According to rev-vdW-DF2, an adlayer of NH3 on Mo/N-terminated β-Mo2N(001) (1.08 nm² cell) (remark: not checked against measurements; at best metastable in rev-vdW-DF2) has a coverage-averaged adsorption energy at 9.3/nm², per adsorbate, negative when stable of -0.76 eV.

According to RPBE//rev-vdW-DF2, an adlayer of cod on Si-terminated IrSi(011) (axes b < a < c) (1.57 nm² cell, cod: 1,5-cyclooctadiene) (remark: not checked against measurements) has a coverage-averaged adsorption energy at 0.6/nm², per adsorbate, negative when stable of -0.03 eV, a coverage-averaged adsorption energy at 1.3/nm², per adsorbate, negative when stable of 0.03 eV, a coverage-averaged adsorption energy at 1.9/nm², per adsorbate, negative when stable of -0.10 eV, a coverage-averaged adsorption energy at 2.5/nm², per adsorbate, negative when stable of -0.09 eV, a coverage-averaged adsorption energy at 3.2/nm², per adsorbate, negative when stable of 0.45 eV and a coverage-averaged adsorption energy at 3.8/nm², per adsorbate, negative when stable of 0.96 eV.

At the RPBE//rev-vdW-DF2 level, the C₆H₆ overlayer on C54 TiSi₂(131) (mixed Si/Ti termination, a < b < c) (1.11 nm² cell) (remark: not checked against measurements; a forced packing, past saturation) shows a coverage-averaged adsorption energy at 3.6/nm², per adsorbate, negative when stable of 0.57 eV.

At the optB88-vdW//rev-vdW-DF2 level, the CO adlayer on the Si-terminated ZrSi₂(021) surface (c < a < b) (0.92 nm² cell) (remark: not checked against measurements) shows a coverage-averaged adsorption energy at 1.1/nm², per adsorbate, negative when stable of -1.12 eV, a coverage-averaged adsorption energy at 4.4/nm², per adsorbate, negative when stable of -1.11 eV, a coverage-averaged adsorption energy at 6.6/nm², per adsorbate, negative when stable of -1.10 eV, a coverage-averaged adsorption energy at 8.7/nm², per adsorbate, negative when stable of -0.92 eV and a coverage-averaged adsorption energy at 10.9/nm², per adsorbate, negative when stable of -0.77 eV.

According to rev-vdW-DF2, an adlayer of tmeda on Co/Si-terminated CoSi(100) (1.56 nm² cell, tmeda: tetramethylethylenediamine) (remark: not checked against measurements) has a coverage-averaged adsorption energy at 0.6/nm², per adsorbate, negative when stable of -2.04 eV, a coverage-averaged adsorption energy at 1.3/nm², per adsorbate, negative when stable of -1.67 eV and a coverage-averaged adsorption energy at 2.6/nm², per adsorbate, negative when stable of -1.45 eV.

At the r2SCAN+rVV10//rev-vdW-DF2 level, an AlF adsorbate layer on the Al-terminated (110) surface of γ-TiAl (1.37 nm² cell) (remark: not checked against measurements; the slab's lower magnetic state isn't used) shows a coverage-averaged adsorption energy at 0.7/nm², per adsorbate, negative when stable of -2.62 eV, a coverage-averaged adsorption energy at 2.2/nm², per adsorbate, negative when stable of -2.57 eV, a coverage-averaged adsorption energy at 4.4/nm², per adsorbate, negative when stable of -2.62 eV, a coverage-averaged adsorption energy at 8.8/nm², per adsorbate, negative when stable of -2.62 eV and a coverage-averaged adsorption energy at 9.5/nm², per adsorbate, negative when stable of -2.62 eV.

According to RPBE//rev-vdW-DF2, CO overlayer on CoAl(110) with both Al and Co exposed (0.91 nm² cell) (remark: not checked against measurements; the program warned about an electronic state) has a coverage-averaged adsorption energy at 4.4/nm², per adsorbate, negative when stable of -1.89 eV.

According to r2SCAN+rVV10//rev-vdW-DF2, an adlayer of CH3 on Al-terminated RuAl(100) (1.07 nm² cell) (remark: not checked against measurements) has a coverage-averaged adsorption energy at 9.3/nm², per adsorbate, negative when stable of -1.78 eV, a coverage-averaged adsorption energy at 10.2/nm², per adsorbate, negative when stable of -1.62 eV and a coverage-averaged adsorption energy at 11.2/nm², per adsorbate, negative when stable of -1.46 eV.

At the rev-vdW-DF2 level, an adlayer of CO on Ru(10-15) (1.35 nm² cell) shows a coverage-averaged adsorption energy at 15.5/nm², per adsorbate, negative when stable of -1.50 eV.

According to r2SCAN+rVV10//rev-vdW-DF2, an adlayer of CH3 on Al/Sc-terminated Al3Sc(111) (1.16 nm² cell) (remark: not checked against measurements) has a coverage-averaged adsorption energy at 0.9/nm², per adsorbate, negative when stable of -2.06 eV, a coverage-averaged adsorption energy at 3.4/nm², per adsorbate, negative when stable of -2.08 eV, a coverage-averaged adsorption energy at 5.2/nm², per adsorbate, negative when stable of -2.00 eV, a coverage-averaged adsorption energy at 6.9/nm², per adsorbate, negative when stable of -1.96 eV, a coverage-averaged adsorption energy at 8.6/nm², per adsorbate, negative when stable of -1.85 eV and a coverage-averaged adsorption energy at 10.3/nm², per adsorbate, negative when stable of -1.79 eV.

According to rev-vdW-DF2, CH₂CHCHCH₂ adsorbed on Ir(111) (1.03 nm² cell) has a coverage-averaged adsorption energy at 1.0/nm², per adsorbate, negative when stable of -2.43 eV, a coverage-averaged adsorption energy at 1.9/nm², per adsorbate, negative when stable of -2.34 eV, a coverage-averaged adsorption energy at 2.9/nm², per adsorbate, negative when stable of -2.29 eV and a coverage-averaged adsorption energy at 3.9/nm², per adsorbate, negative when stable of -1.97 eV.

At the r2SCAN+rVV10//rev-vdW-DF2 level, an adsorbed layer of CH₃ on Si-terminated Mo₅Si₃(110) (1.01 nm² cell) (remark: not checked against measurements) shows a coverage-averaged adsorption energy at 10.9/nm², per adsorbate, negative when stable of -1.70 eV.

According to RPBE//rev-vdW-DF2, AlCl adsorbed on W(110) (1.14 nm² cell) (remark: not checked against measurements; a forced packing, past saturation) has a coverage-averaged adsorption energy at 13.2/nm², per adsorbate, negative when stable of -1.59 eV.

According to optB88-vdW//rev-vdW-DF2, an ethylbenzene adlayer on Mo(321) (1.11 nm² cell, PhEt: ethylbenzene) (remark: not checked against measurements) has a coverage-averaged adsorption energy at 0.9/nm², per adsorbate, negative when stable of -2.41 eV, a coverage-averaged adsorption energy at 1.8/nm², per adsorbate, negative when stable of -2.41 eV, a coverage-averaged adsorption energy at 2.7/nm², per adsorbate, negative when stable of -1.89 eV and a coverage-averaged adsorption energy at 3.6/nm², per adsorbate, negative when stable of -1.29 eV.

According to RPBE//rev-vdW-DF2, an adlayer of PF3 on Mo/Si-terminated tetragonal MoSi2(110) (1.25 nm² cell) (remark: not checked against measurements) has a coverage-averaged adsorption energy at 5.6/nm², per adsorbate, negative when stable of -0.92 eV.

According to rev-vdW-DF2, an adlayer of C6H6 on Si/Ti-terminated Ti5Si3(0001) (1.44 nm² cell) (remark: not checked against measurements; the program warned about an electronic state) has a coverage-averaged adsorption energy at 0.7/nm², per adsorbate, negative when stable of -1.93 eV, a coverage-averaged adsorption energy at 1.4/nm², per adsorbate, negative when stable of -1.90 eV and a coverage-averaged adsorption energy at 2.1/nm², per adsorbate, negative when stable of -1.83 eV.

According to RPBE//rev-vdW-DF2, NO overlayer on CoSi₂(110) with both Co and Si exposed (1.21 nm² cell) (remark: not checked against measurements; a forced packing, past saturation) has a coverage-averaged adsorption energy at 12.4/nm², per adsorbate, negative when stable of -1.00 eV.

At the r2SCAN+rVV10//rev-vdW-DF2 level, an adlayer of CH3 on Si-terminated NbSi2(10-12) (1.53 nm² cell) (remark: not checked against measurements; the surface itself rearranges; at best metastable in rev-vdW-DF2; may be far too high, as forms that rebuild the surface were set aside) shows a coverage-averaged adsorption energy at 11.1/nm², per adsorbate, negative when stable of -1.72 eV and a coverage-averaged adsorption energy at 11.7/nm², per adsorbate, negative when stable of -1.58 eV.

At the r2SCAN+rVV10//rev-vdW-DF2 level, an adlayer of CH3 on Al-terminated Al3Ta(110) (1.4 nm² cell) (remark: not checked against measurements; the surface itself rearranges; at best metastable in rev-vdW-DF2) shows a coverage-averaged adsorption energy at 10.0/nm², per adsorbate, negative when stable of -1.52 eV.

According to rev-vdW-DF2, CH₃ adsorbed on Ni(111) (0.85 nm² cell) (remark: not checked against measurements) has a coverage-averaged adsorption energy at 1.2/nm², per adsorbate, negative when stable of -2.19 eV, a coverage-averaged adsorption energy at 3.5/nm², per adsorbate, negative when stable of -2.14 eV, a coverage-averaged adsorption energy at 4.7/nm², per adsorbate, negative when stable of -2.12 eV, a coverage-averaged adsorption energy at 5.9/nm², per adsorbate, negative when stable of -2.06 eV, a coverage-averaged adsorption energy at 7.1/nm², per adsorbate, negative when stable of -1.99 eV and a coverage-averaged adsorption energy at 8.3/nm², per adsorbate, negative when stable of -1.95 eV.

At the RPBE//rev-vdW-DF2 level, an adlayer of NO on Si-terminated TiSi(210) (axes b < c < a) (0.97 nm² cell) (remark: not checked against measurements) shows a coverage-averaged adsorption energy at 1.0/nm², per adsorbate, negative when stable of -2.37 eV, a coverage-averaged adsorption energy at 2.1/nm², per adsorbate, negative when stable of -2.39 eV, a coverage-averaged adsorption energy at 4.1/nm², per adsorbate, negative when stable of -2.34 eV and a coverage-averaged adsorption energy at 7.2/nm², per adsorbate, negative when stable of -1.72 eV.

According to RPBE//rev-vdW-DF2, CH₂CHCHCH₂ adsorbed on Rh(111) (1.01 nm² cell) (remark: at best metastable in rev-vdW-DF2; a forced packing, past saturation) has a coverage-averaged adsorption energy at 5.0/nm², per adsorbate, negative when stable of 0.75 eV.

At the optB88-vdW//rev-vdW-DF2 level, AlCl adsorbed on Co(0001) (0.85 nm² cell) (remark: not checked against measurements) shows a coverage-averaged adsorption energy at 1.2/nm², per adsorbate, negative when stable of -2.61 eV, a coverage-averaged adsorption energy at 5.9/nm², per adsorbate, negative when stable of -2.75 eV, a coverage-averaged adsorption energy at 7.1/nm², per adsorbate, negative when stable of -2.77 eV, a coverage-averaged adsorption energy at 8.2/nm², per adsorbate, negative when stable of -2.77 eV, a coverage-averaged adsorption energy at 9.4/nm², per adsorbate, negative when stable of -2.75 eV and a coverage-averaged adsorption energy at 10.6/nm², per adsorbate, negative when stable of -2.56 eV.

According to rev-vdW-DF2, an adlayer of CO on Si-terminated Mo3Si(110) (1.35 nm² cell) (remark: not checked against measurements) has a coverage-averaged adsorption energy at 0.7/nm², per adsorbate, negative when stable of -1.69 eV, a coverage-averaged adsorption energy at 3.0/nm², per adsorbate, negative when stable of -1.69 eV, a coverage-averaged adsorption energy at 5.9/nm², per adsorbate, negative when stable of -1.66 eV and a coverage-averaged adsorption energy at 11.8/nm², per adsorbate, negative when stable of -1.15 eV.